Calculated properties

SnGe7Se8 (space group Cm) by r²SCAN+rVV10 -> electron effective mass m* 0.24 m₀
Ra2ScSbO6 (space group Fm-3m) by DFT-PBEsol -> electron effective mass m* 0.60 m₀
monoclinic V2Sr3O8 (space group #5) by BLYP (remark: doubtful) -> electron effective mass m* 2.09 m₀
monoclinic Pb4Cs4I3Cl9 (space group #6) by DFT-r2SCAN -> electron effective mass m* 0.90 m₀
monoclinic ZrHfAg2Sc2S8 (space group #12) by DFT-PBEsol -> electron effective mass m* 0.22 m₀
Mo3TeSSe4 (space group Cm) by GFN1-xTB (tight binding) (remark: doubtful: it relaxed to a cell whose proportions differ from the given one's by over 8%) -> electron effective mass m* 1.06 m₀
triclinic Cd8O2Se5S (space group #1) by DFT-PBEsol (remark: doubtful: the gap is so narrow that the bands may be inverted) -> electron effective mass m* 0.04 m₀
triclinic MgGeF4 (space group #1) by r²SCAN+rVV10 (remark: doubtful) -> electron effective mass m* 1.73 m₀
monoclinic SrBaLi4O4 (space group #12) by DFT-PBEsol (remark: doubtful) -> electron effective mass m* 0.86 m₀
hexagonal NiSrO3 (space group #194) by DFT (LDA) -> electron effective mass m* 1.23 m₀
orthorhombic Ti4PbCaBa2O12 (space group #42) by LDA+U -> electron effective mass m* 0.86 m₀
monoclinic In2Al2AsSb3 (space group #5) by DFT-PBEsol -> electron effective mass m* 0.04 m₀
monoclinic MgSiPAs (space group #9) by SCAN -> electron effective mass m* 0.35 m₀
CaTlInPbBr6 (space group R3) by mBEEF (remark: doubtful) -> electron effective mass m* 1.23 m₀
monoclinic NaSbSe2 (space group #12) by optB88-vdW -> electron effective mass m* 0.16 m₀
tetragonal PdRb2H2 (space group #139) by optPBE-vdW -> electron effective mass m* 0.35 m₀